Task: estimate the HSE06 result for a near-interface Ga dangling bond (three N neighbours) with an extra F, SiO₂ on polar-face Al₀.₂₅Ga₀.₇₅N (within Al₀.₂₅Ga₀.₇₅N at 0.6 Å from interface 1, formed by SiO₂ and the metal-polar (0001) surface of Al₀.₂₅Ga₀.₇₅N) (remark: one site in one model; the site was built around H, so may be tight; a lower structure may be missing; the passivant also bonds to other atoms; not checked against measurements).
Answer: F passivation (binding) energy vs. interstitial F at 4.8 Å depth in Al₀.₂₅Ga₀.₇₅N, E_F − E_VBM = 0 in Al₀.₂₅Ga₀.₇₅N, positive if bound 3.32 eV